Simulation summary

Formula & Symmetry & Functional & Result \\
\hline
SrCdTi2O6 & C2/c & DFT (r2SCAN) & nearest neighbours (Ti–O) 1.79 Å; nearest neighbours (Cd–O) 2.13 Å; nearest neighbours (Sr–O) 2.51 Å \\
Rh6PtZn & C2/m & DFT (r2SCAN) & nearest neighbours (Rh–Zn) 2.64 Å; nearest neighbours (Rh–Rh) 2.66 Å; nearest neighbours (Rh–Pt) 2.69 Å \\
triclinic C13H15N3O2S & No. 2 & r2SCAN+rVV10 & nearest neighbours (C–H) 1.08 Å; nearest neighbours (C–N) 1.15 Å; nearest neighbours (C–C) 1.39 Å; nearest neighbours (O–S) 1.44 Å \\
trigonal K2Cr2HAsO10 & No. 154 & DFT (r2SCAN) & nearest neighbours (H–O) 1.20 Å; nearest neighbours (Cr–O) 1.60 Å; nearest neighbours (As–O) 1.67 Å; nearest neighbours (K–O) 2.71 Å \\
orthorhombic CaY5Rh6 & No. 71 & DFT (r2SCAN) & nearest neighbours (Y–Rh) 2.92 Å; nearest neighbours (Ca–Rh) 3.00 Å \\
Mg4Rh3Au & R-3m & DFT (r2SCAN) & nearest neighbours (Mg–Rh) 2.63 Å; nearest neighbours (Mg–Au) 2.73 Å \\
orthorhombic Hf4SiC2 & No. 63 & DFT (r2SCAN) & nearest neighbours (Hf–C) 2.25 Å; nearest neighbours (Hf–Si) 2.63 Å \\
FeRh3Ir & P21/m & DFT (r2SCAN) & nearest neighbours (Fe–Ir) 2.64 Å; nearest neighbours (Fe–Rh) 2.65 Å; nearest neighbours (Rh–Rh) 2.65 Å \\
orthorhombic Ca6Ag5 & No. 71 & DFT (r2SCAN) & nearest neighbours (Ca–Ag) 3.14 Å \\
orthorhombic NiPt & No. 65 & DFT (r2SCAN) & nearest neighbours (Ni–Ni) 2.45 Å; nearest neighbours (Pt–Pt) 2.60 Å; nearest neighbours (Ni–Pt) 2.65 Å \\
orthorhombic Nb3Pd & No. 65 & DFT (r2SCAN) & nearest neighbours (Nb–Pd) 2.77 Å; nearest neighbours (Nb–Nb) 2.79 Å \\
triclinic Li2CdCrCl6 & No. 1 & r2SCAN+U & nearest neighbours (Cr–Cl) 2.41 Å; nearest neighbours (Li–Cl) 2.44 Å; nearest neighbours (Cd–Cl) 2.52 Å \\